DFT results

| Crystal | Symmetry | Method | Result |
|---|---|---|---|
| Mg3BN3 | P4/mmm | DFT (r2SCAN) | rms vibrational amplitude of magnesium along a single axis at T = 0 K 0.052 Å; rms vibrational amplitude of boron along a single axis at T = 0 K 0.058 Å; rms vibrational amplitude of nitrogen along a single axis at T = 0 K 0.057 Å |
| CsYCdTe3 | Cmcm | r2SCAN+rVV10 | rms vibrational amplitude of cesium along a single axis at T = 0 K 0.051 Å; rms vibrational amplitude of yttrium along a single axis at T = 0 K 0.044 Å; rms vibrational amplitude of cadmium along a single axis at T = 0 K 0.046 Å; rms vibrational amplitude of tellurium along a single axis at T = 0 K 0.042 Å |
| Ba5SrTe6 | C2/m | r2SCAN+rVV10 | rms vibrational amplitude of barium along a single axis at T = 0 K 0.042 Å; rms vibrational amplitude of strontium along a single axis at T = 0 K 0.047 Å; rms vibrational amplitude of tellurium along a single axis at T = 0 K 0.042 Å |
| MnPF | P-1 | DFT (r2SCAN) | rms vibrational amplitude of manganese along a single axis at T = 0 K 0.048 Å; rms vibrational amplitude of phosphorus along a single axis at T = 0 K 0.053 Å; rms vibrational amplitude of fluorine along a single axis at T = 0 K 0.066 Å |
| M-fergusonite ErNbO4 | - | DFT (r2SCAN) | rms vibrational amplitude of erbium along a single axis at T = 0 K 0.030 Å; rms vibrational amplitude of niobium along a single axis at T = 0 K 0.032 Å; rms vibrational amplitude of oxygen along a single axis at T = 0 K 0.055 Å |
| AlPTe4 | P-42c | r2SCAN+rVV10 | rms vibrational amplitude of aluminum along a single axis at T = 0 K 0.058 Å; rms vibrational amplitude of phosphorus along a single axis at T = 0 K 0.053 Å; rms vibrational amplitude of tellurium along a single axis at T = 0 K 0.047 Å |
| RbLaW2O8 | C2/m | DFT (r2SCAN) | rms vibrational amplitude of rubidium along a single axis at T = 0 K 0.048 Å; rms vibrational amplitude of lanthanum along a single axis at T = 0 K 0.034 Å; rms vibrational amplitude of tungsten along a single axis at T = 0 K 0.029 Å; rms vibrational amplitude of oxygen along a single axis at T = 0 K 0.058 Å |
| Ba2B2O5 | P2_1/c | DFT (r2SCAN) | rms vibrational amplitude of barium along a single axis at T = 0 K 0.039 Å; rms vibrational amplitude of boron along a single axis at T = 0 K 0.056 Å; rms vibrational amplitude of oxygen along a single axis at T = 0 K 0.066 Å |
| BiCoO(PO4) | P2_1/c | r2SCAN+U | rms vibrational amplitude of bismuth along a single axis at T = 0 K 0.031 Å; rms vibrational amplitude of cobalt along a single axis at T = 0 K 0.042 Å; rms vibrational amplitude of phosphorus along a single axis at T = 0 K 0.040 Å; rms vibrational amplitude of oxygen along a single axis at T = 0 K 0.059 Å |
| BeSiAsP | Cc | DFT (r2SCAN) | rms vibrational amplitude of beryllium along a single axis at T = 0 K 0.066 Å; rms vibrational amplitude of silicon along a single axis at T = 0 K 0.046 Å; rms vibrational amplitude of arsenic along a single axis at T = 0 K 0.038 Å; rms vibrational amplitude of phosphorus along a single axis at T = 0 K 0.046 Å |
| YWB4 | Pbam | DFT (r2SCAN) | rms vibrational amplitude of yttrium along a single axis at T = 0 K 0.032 Å; rms vibrational amplitude of tungsten along a single axis at T = 0 K 0.024 Å; rms vibrational amplitude of boron along a single axis at T = 0 K 0.052 Å |
| α-Mg3N2 | - | DFT (r2SCAN) | rms vibrational amplitude of magnesium along a single axis at T = 0 K 0.049 Å; rms vibrational amplitude of nitrogen along a single axis at T = 0 K 0.053 Å |